Computed values

Within PBEsol, Zr8Co2N in C2/m (-1.2% uniaxial strain along [010]) is found to have an E_strain of 1.292 meV/atom and an applied uniaxial stress (σ > 0 for tension) of -1.908 GPa.
Within LDA, CdSnPb2Te4 in R3m (ordered R3m structure with 30% unlike-atom pairs) (remark: doubtful: it includes the strain energy of another functional's geometry) is found to have a relative energy E_rel (reference: R-3m ordering) of 2.363 meV/atom.
SnMgCs2Te4 in I-42m was studied in r2SCAN, where its second-order elastic constant C33 equals 47.64 GPa, its second-order elastic constant C44 equals 8.54 GPa, its Poisson's ratio (Voigt–Reuss–Hill average) equals 0.258, its isotropic aggregate V_P equals 2.469 km s⁻¹, its polycrystalline transverse sound velocity equals 1.410 km s⁻¹ and its Debye temperature derived from elastic moduli equals 136.0 K.
Ti3VMoN5 in R3m was studied in MACE-MPA-0 (machine-learned potential), where its lowest optical-branch frequency at the BZ center (negative for an imaginary mode) equals 95.04 cm-1.
Within M06-SX, Ni3PtO6 in R3 (remark: not the ground state) is found to have a largest local spin magnetic moment μ_spin of 1.722 μ_B.
Within HSE06, VHf2S2Se4 in P3m1 (in the unit cell of Hf2TaS2Se4) is found to have a magnetic moment of 0.11 μB/atom.
Within r2SCAN+SOC, AlB2-type vanadium diboride is found to have an average DOS within approximately ±0.2 eV of the Fermi level of 0.379 states/eV per atom.
Within HSEsol, TiPdSi in Pnma is found to have a V/N of 14.3 Å³/atom.
CoNi5 in Cmmm was studied in PBEsol, where its average DOS within approximately ±0.2 eV of the Fermi level equals 1.377 states/eV per atom, its spin polarization ratio near the Fermi energy equals -77.02 %, its largest local spin magnetic moment μ_spin equals 1.707 μ_B, its E_MCA (positive: easy axis, negative: easy plane) equals 0.002 meV/atom, its uniaxial magnetocrystalline anisotropy constant K_u (positive for easy axis) equals 0.035 MJ/m³ and its m_L (most magnetic element) equals 0.084 μ_B.
Within r2SCAN+rVV10, Zn2Sn2TeSSe2 in P3m1 (at 4 GPa) is found to have a length of lattice vector a of 3.889 Å, a lattice parameter c of 15.19 Å, a theoretical density of 5.725 g/cm3, a ⟨d_NN⟩ of 2.523 Å, a min. Se–1NN distance of 2.673 Å and a first-shell Se bond distance (max.) of 2.684 Å.
Within HSE06, GaB2NAs2 in P3m1 is found to have an E_form of -0.24 eV per atom.
Within r2SCAN, Sn2CaBa3O8 in P-3m1 is found to have a V/N of 17.8 Å³/atom.
Within HSE12, Be3MgGe4P8 in C2 (biaxial ε_∥ = -2.25%, (001) plane) is found to have a calculated direct gap E_g,dir of 1.692 eV.
Tl3K2RbI6 in C2/m was studied in PBEsol, where its E_form equals -1.18 eV per atom.
MgSiAsP in P1 (ordered P1 structure with 58% unlike-atom pairs) was studied in r2SCAN, where its E_form equals -0.47 eV per atom.
Co2W in C2/m (in the unit cell of TaCo2) was studied in PET-OMat-S (machine-learned potential), where its G_Hill equals 88.07 GPa, its aggregate Young's modulus Y (VRH) equals 231.6 GPa, its Poisson's ratio (Voigt–Reuss–Hill average) equals 0.315, its isotropic aggregate V_P equals 5.004 km s⁻¹, its polycrystalline transverse sound velocity equals 2.601 km s⁻¹ and its Debye temperature derived from elastic moduli equals 370.2 K.
ZnHgCd2Se4 in Ima2 was studied in r2SCAN, where its E_form equals -0.63 eV per atom.
Cd4MgSTe4 in I-4m2 was studied in PBEsol, where its E_form equals -0.49 eV per atom.
Within HSE06, NbBaP2 in R-3m is found to have a Debye temperature derived from elastic moduli of 369.2 K.
Within r2SCAN, Cd2Zn2Y2Mg in P1 is found to have an E_form of -0.33 eV per atom.
Within PET-OMat-S (machine-learned potential), Mo4WNb5 in P4/mmm is found to have an E_form of -0.08 eV per atom.
Within SOGGA11, WCoP2 in P6_3/mmc is found to have an average DOS within approximately ±0.2 eV of the Fermi level of 0.533 states/eV per atom.
C4H10Br2CuN10 in P-1 (at 8 GPa) was studied in HSE06+D3(BJ), where its harmonic average of the effective mass of holes over crystal directions equals 1.996 mₑ and its largest local spin magnetic moment μ_spin equals 0.673 μ_B.
Within PBEsol, hexagonal perovskite caesium magnesium chloride is found to have a V/N of 27.6 Å³/atom.